Compound; Space group; Case; Method; Remark; Surface energy [J/m²]
ThWN3; Pnma; (001) surface; r2SCAN; -; 1.58
Ti4MoNi3(010) slab; Pmm2; without spin polarization; r2SCAN; perhaps lowered by a distortion; 2.08
MgB2O4(010) slab; Pccn; -; r2SCAN; -; 0.41
O3-type NaCrS2(10-14) slab; -; -; r2SCAN; -; 0.54
BaCuCdAlSe4; I-4; (101) surface; r2SCAN+rVV10; perhaps lowered by a distortion; 0.57
HSi2O3F3(0001) slab; P3; -; r2SCAN; -; 0.19
Be4Ga2Ge3SiN10; C2; (10-1) surface; r2SCAN; -; 2.27
TiCrSn4; F222; (011) surface; r2SCAN; -; 0.69